Relaxed structures from a DFT study of the gas-phase protolysis RhCp(CO)2 + PH3 → Rh(PH2)(CO)2 + CpH

They can include metastable forms and fragments. Learned potentials proposed many of the starting structures.

The products' complex (7 C, 8 H, 2 O, 1 P and 1 Rh atoms, singlet), relaxed in ωB97X-D3(BJ):
19
pbc="F F F"
Rh -0.612 0.392 -0.105
C 1.564 -1.194 0.08
H 2.585 -1.505 -0.222
C 1.447 0.283 0.45
H 1.865 0.713 1.362
C 1.335 1.04 -0.78
H 1.569 2.094 -0.93
C 0.78 0.158 -1.744
H 0.508 0.416 -2.768
C 0.572 -1.107 -1.075
H 0.165 -1.98 -1.588
C -2.301 0.173 -1.008
O -3.298 -0.045 -1.513
C -1.198 1.894 0.949
O -1.515 2.726 1.657
P -1.258 -1.111 1.676
H -2.613 -0.731 1.884
H 1.215 -1.861 0.881
H -0.81 -0.354 2.793
